| Crystal | System | Functional | Result |
|---|---|---|---|
| 4H-silicon carbide | point defect Ru_{i}, 4H polytype, charge state +1, S = 1/2, approximately Cs symmetry | PBEsol on HSE06 geometries | N↑ − N↓ summed over all C atoms 0.23 electrons; N↑ − N↓ summed over all Ru atoms 0.39 electrons; N↑ − N↓ summed over all Si atoms 0.38 electrons |
| baddeleyite (zirconia) | C_{O}-Y_{Zr} associate, +2 charge state, spin-1/2, at the O site with 3 Zr neighbors at an average distance of 2.09 Å, near-C1 symmetry | HSE06 hybrid DFT | N↑ − N↓ summed over all C atoms 0.51 electrons; N↑ − N↓ summed over all O atoms 0.29 electrons; N↑ − N↓ summed over all Y atoms 0.00 electrons; N↑ − N↓ summed over all Zr atoms 0.20 electrons |